{"formula": "MgZnHg4Se6", "sg": "Cm", "xc": "LC-ωPBE", "remark": "doubtful: it includes the strain energy of another functional's geometry", "mixing energy relative to MgHg2Se3 and ZnHg2Se3 in the Imm2 structure [meV per atom]": 1.169}